At the r²SCAN+SOC level, hexagonal SnSc4C2Sb (P-6m2) shows a formation energy of -0.9 eV per atom.
At the GGA-PBEsol level, monoclinic GaAl2Zr6C3 (C2/m) shows a bulk modulus of 129 GPa.
According to GGA-PBEsol, hexagonal GdCsS2 (P63/mmc) (remark: without LO-TO splitting) has a highest zone-center phonon frequency of 272 cm⁻¹.
At the GGA-PBEsol level, hexagonal NiTiGe (P-62m) shows a volume of 13 Å³ per atom.
According to AM05, tetragonal CuMoTi (P4/nmm) (+1.5% biaxial strain in the (100) plane) has a density of states within about 0.2 eV of the Fermi level of 0.550 states/eV per atom.
At the r²SCAN level, tetragonal AlOsMn (P4/nmm) (remark: without LO-TO splitting) shows a highest zone-center phonon frequency of 392 cm⁻¹.
At the PET-OMat-S (machine-learned potential) level, hexagonal Hf4GeC2S (P-6m2) shows a shear modulus (Hill average) of 103.3 GPa, a Young's modulus (Hill average) of 254.1 GPa, an elastic constant C11 of 280.6 GPa, an elastic constant C12 of 90.72 GPa, an elastic constant C13 of 98.19 GPa and an elastic constant C33 of 274.6 GPa.
According to SevenNet-l3i5 (machine-learned potential), monoclinic Nb3TiB4 (Cm) has a formation energy of -0.8 eV per atom.
According to r²SCAN+rVV10, rhombohedral MnCaSi2O6 (R-3) has a largest spin moment on one atom of 4.432 μB.
At the HSE06 level, monoclinic RbFrSe2S2 (C2/m) (remark: doubtful: it includes the strain energy of another functional's geometry) shows a formation energy of -0.5 eV per atom.
According to HSE06, monoclinic TaSrO2 (C2/m) (remark: doubtful: a missing or small moment may come from starting with too little spin, or none) has a density of states within about 0.4 eV of the Fermi level of 0.382 states/eV per atom.
At the GGA-PBEsol level, rhombohedral Co2RhLa (R-3m) shows an elastic constant C12 of 114.3 GPa, an elastic constant C13 of 44.89 GPa, an elastic constant C33 of 164.4 GPa, an elastic constant C44 of 16.79 GPa, a largest spin moment on one atom of 0.921 μB and a Poisson's ratio (Hill average) of 0.336.
According to PET-OMAD-S+D3(BJ) (machine-learned potential), AuIrS2 (R-3m) (remark: without LO-TO splitting) has a highest zone-center phonon frequency of 478 cm⁻¹.
At the MACE-MPA-0 (machine-learned potential) level, hexagonal CuLaSb (P63/mmc) shows a shear modulus (Hill average) of 36.12 GPa, a Young's modulus (Hill average) of 92.27 GPa, a Poisson's ratio (Hill average) of 0.277, a longitudinal speed of sound in a polycrystal of 4.033 km/s, a transverse speed of sound in a polycrystal of 2.239 km/s and an elastic Debye temperature of 254.2 K.
According to r²SCAN+SOC, GeBi4STe6 (P-3m1) (remark: doubtful: it includes the strain energy of another functional's geometry) has a formation energy of -0.2 eV per atom.
At the MVS level, triclinic Zn2Si2P2SbAs (P1) shows a mean electron effective mass of 0.31 electron masses.
According to r²SCAN, rhombohedral SnLa2SrO6 (R3) has a calculated smallest direct gap of 4.506 eV.
According to HISS, hexagonal ZnTi3N2 (P63/mmc) has a calculated band gap of 0.0 eV.
At the PET-OMat-S (machine-learned potential) level, tetragonal CdCaK2P2 (P-4m2) (remark: without LO-TO splitting) shows a highest zone-center phonon frequency of 275 cm⁻¹.
At the r²SCAN level, orthorhombic Mo5V (Cmmm) shows a resistivity at 300 K of 6 μΩ cm.
At the PBEsol+DMFT level, tetragonal Ni2ScBaSi2 (P4mm) shows a calculated band gap of 0.0 eV.
According to optB88-vdW, trigonal ThNa2Br6 (P-31m) has a hole mass (harmonic mean over directions) of 1.214 m_e.
According to r²SCAN+rVV10, trigonal NiSbTe (P3m1) has a bulk modulus of 51 GPa.
According to r²SCAN, rhombohedral ZnMg3STe3 (R3m) has a volume of 29 Å³ per atom.
At the GGA-PBEsol level, Y3TaN4 (Cmmm) (on the lattice of Sc3TaN4) shows a density of states within about 0.2 eV of the Fermi level of 0.190 states/eV per atom.
At the r²SCAN level, tetragonal PtSr3O4 (I4/mmm) (on the lattice of Ba3PtO4) (remark: without LO-TO splitting) shows a highest zone-center phonon frequency of 568 cm⁻¹.
According to r²SCAN, trigonal Ga2Cu3Ag (P3m1) (on the lattice of AgCu3Al2) has a density of states within about 0.2 eV of the Fermi level of 0.280 states/eV per atom, a Drude plasma energy (mean over directions) of 8.280 eV, a Drude plasma energy (in the basal plane) of 8.453 eV, a Drude plasma energy (along c) of 7.921 eV, a resistivity times mean free path, ρλ (mean over directions) of 8.179 10⁻¹⁶ Ω m² and a resistivity times mean free path, ρλ (in the basal plane) of 7.514 10⁻¹⁶ Ω m².
At the optB86b-vdW level, CaCdBi (I4/mmm) shows a calculated band gap of 0.0 eV.
According to r²SCAN, tetragonal AgBS2 (I-42d) has a volume of 16 Å³ per atom.
At the r²SCAN level, tetragonal Ag2BaP2 (I4/mmm) (on the lattice of BaCu2P2) shows a density of states within about 0.2 eV of the Fermi level of 0.461 states/eV per atom, a Drude plasma energy (mean over directions) of 4.230 eV, a Drude plasma energy (in the basal plane) of 4.370 eV, a Drude plasma energy (along c) of 3.933 eV, a resistivity times mean free path, ρλ (mean over directions) of 14.78 10⁻¹⁶ Ω m² and a resistivity times mean free path, ρλ (in the basal plane) of 14.09 10⁻¹⁶ Ω m².
According to GGA-PBEsol, rhombohedral CrMo2NbO6 (R3) (on the lattice of VMo2CrO6) has a net magnetic moment of 0.0 μB per atom.
At the LDA level, greenockite (cadmium sulfide) (-2.25% uniaxial strain along [1-100]) shows a calculated smallest direct gap of 1.172 eV. As measured, unstrained CdS (hexagonal, P63mc) has a band gap of 2.42 eV.